Computed values

half-Heusler ScPdBi (100) / DFT (r2SCAN) (remark: on (100), S next to Pd and Sc, H to Pd, at a higher saddle than the lowest, with the bond at 1.78 Å) / transition-state energy for splitting H2S in r2SCAN: -0.515 eV